At the r2SCAN+rVV10 level, the TiN(100)/K3OI(110) interface (remark: this method failed a lab check: work of separation) shows a work of separation of 0.29 J m⁻².
At the r2SCAN+rVV10 level, Cu(111) on TaC(110) (rock salt structure) shows a work of separation of 3.66 J m⁻², a W_ad (capped at 2γ_metal) of 3.66 J m⁻², a Young contact angle θ_Y of 13 degrees and an interface distance d_int of 2.01 Å.
At the r2SCAN+rVV10 level, Pnma SnSe(100) on Pnma CuSbS2(001) shows a work of separation of 0.44 J m⁻², a shortest interatomic distance across the interface of 2.52 Å and an interface dipole Δ of -0.41 eV.
At the r2SCAN+rVV10 level, Cmcm TiSi2(010) on P63/mmc MnBi(10-10) shows a work of separation of 1.70 J m⁻², a shortest interatomic distance across the interface of 2.53 Å and a work function of TiSi2 minus that of MnBi of -0.76 eV.
According to r2SCAN+rVV10, P63/mmc Ru(0001) on Pm-3m HoTl(111) has a work of separation of 3.10 J m⁻², a shortest interatomic distance across the interface of 2.44 Å and a work function of Ru minus that of HoTl of 2.24 eV.
According to r2SCAN+rVV10, the LaRu2(100)/hexagonal GaN(11-20) interface (remark: this method failed a lab check: work of separation) has a work of separation of 2.88 J m⁻².
At the r2SCAN+rVV10 level, the ZrTe3(001)/Gd2Ti2O7(110) interface (remark: this method failed a lab check: work of separation) shows a work of separation of 0.29 J m⁻².
At the r2SCAN+rVV10 level, a film of Cd(0001) on YAlO3(100) (orthorhombic perovskite type) (remark: this method failed a lab check: a work of adhesion's change between two substrates) shows a work of separation of 0.72 J m⁻², a W_ad (capped at 2γ_metal) of 0.72 J m⁻² and a Young contact angle θ_Y of 56 degrees.
According to r2SCAN+rVV10, the NiO(100)/MgS(100) interface has a work of separation of 0.70 J m⁻², a shortest interatomic distance across the interface of 2.07 Å and an interface dipole Δ of -0.06 eV.
At the r2SCAN+rVV10 level, the tetragonal HfO2(101)/KTbS2(0001) interface shows a work of separation of 0.23 J m⁻², a shortest interatomic distance across the interface of 2.86 Å and an interface dipole Δ of 0.55 eV.
At the r2SCAN+rVV10 level, the In2S3(001)/SrH2(100) interface shows a work of separation of 1.08 J m⁻², a shortest interatomic distance across the interface of 1.89 Å and an interface dipole Δ of 0.79 eV.
According to r2SCAN+rVV10, the AlInAs2(100) [zincblende (110)]/rhombohedral BaTiO3(11-20) interface has a work of separation of 1.56 J m⁻², a shortest interatomic distance across the interface of 1.81 Å and an interface dipole Δ of 1.81 eV.
According to r2SCAN+rVV10, Tl(0001) on Li-ended LiAlO2(101) (γ-LiAlO2 structure) (remark: this method failed a lab check: a work of adhesion's change between two substrates) has a work of separation of 0.38 J m⁻², a W_ad (capped at 2γ_metal) of 0.38 J m⁻² and a Young contact angle θ_Y of 101 degrees.
According to r2SCAN+rVV10, R-3m KLuS2(0001) on Cmcm Ta3N5(001) has a work of separation of 0.73 J m⁻², a shortest interatomic distance across the interface of 2.62 Å and an interface dipole Δ of -3.23 eV.
According to r2SCAN+rVV10, P-421m BaS3(001) on I4/mmm PbF4(001) has a work of separation of 1.52 J m⁻², a shortest interatomic distance across the interface of 2.40 Å and an interface dipole Δ of -2.71 eV.
At the r2SCAN+rVV10 level, Fm-3m Fe3Si(100) on Pmna PdP2O6(210) (remark: this method failed a lab check: work of separation) shows a work of separation of 2.51 J m⁻².